At the BLYP level, the point defect Al(Sn) (site 2 of 2) in ordered Sn0.25Si0.75 [P3m1] (1-in-8 replacement) (remark: doubtful: it includes the strain energy of another functional's geometry) shows a substitution energy of -0.7 eV.
At the HSE06 level, Te substituting for Sn in rutile SnO2 [P42/mnm] (1 in 8) (remark: doubtful: it includes the strain energy of another functional's geometry) shows a substitution energy of 3.5 eV.
At the SevenNet-0 (machine-learned potential) level, the point defect Pb(In) (site 2 of 4) in AlGaIn4Sb6 [Pmm2] (1-in-8 replacement) shows a substitution energy of 0.1 eV.
At the r2SCAN level, the point defect Pd(Sb) (site 2 of 2) in hexagonal GeSb4Te7 (1-in-16 replacement) (remark: doubtful: it includes the strain energy of another functional's geometry) shows a substitution energy of 0.4 eV.
At the HSE06 level, the point defect Sc(Mg) in Pb2Mg2K3Cs [Pm] (1-in-8 replacement) (remark: doubtful: it includes the strain energy of another functional's geometry) shows a substitution energy of 1.0 eV.
At the PBEsol level, the point defect Lu(Pt) in cooperite (PtS) (1-in-16 replacement) shows a substitution energy of -2.4 eV.
According to r2SCAN, Cd substituting for Ga in zinc-blende GaN [F-43m] (1 in 16) has a substitution energy of 3.9 eV.
According to HSE06, the point defect Si(Sb) (next to 3 Ga and 1 In) in Ga5InSb6 [P2] (1-in-12 replacement) (remark: doubtful: it includes the strain energy of another functional's geometry) has a substitution energy of 1.2 eV.
At the HSE06 level, the point defect As(P) in CoTa4P [P4/mcc] (1-in-4 replacement) (remark: doubtful: it includes the strain energy of another functional's geometry) shows a substitution energy of 1.0 eV.
According to BEEF-vdW, the point defect Si(Ge) in NiCoGe4 [Fmmm] (1-in-16 replacement) (remark: doubtful: it includes the strain energy of another functional's geometry) has a substitution energy of -0.2 eV.
At the HSE06 level, the point defect Cl(Te) in IrLa6Te2 [P31m] (1-in-6 replacement) shows a substitution energy of 0.9 eV.
At the PBEsol level, K substituting for Sr in layered perovskite Sr2RuO4 [I4/mmm] (1 in 10) shows a substitution energy of 2.8 eV.
At the HSE06 level, the point defect Sn(Hf) in Hf2Ti3C2N3 [R-3m] (1-in-8 replacement) shows a substitution energy of 6.5 eV.
At the PBEsol level, Pt substituting for Pd in MgPd2Cu [P4/mmm] (1 in 16) shows a substitution energy of -0.1 eV.
At the AM05 level, the point defect Ga(Sn) (next to 3 S and 3 Te) in Sn2Pb4S3Te3 [P3m1] (1-in-6 replacement) (remark: doubtful: it includes the strain energy of another functional's geometry) shows a substitution energy of 0.6 eV.
At the r2SCAN level, the point defect As(Ag) in L12 InAg3 (1-in-24 replacement) (remark: doubtful) shows a substitution energy of 0.5 eV.